Simulation summary

| crystal | space group | case | method | E_strain [meV per atom] | σ_shear [GPa] |
|---|---|---|---|---|---|
| C (carbon) | Fd-3m | [110]–[001] shear strain: +4.5% | SCC-DFTB (tight binding) | 22.70 | 28.70 |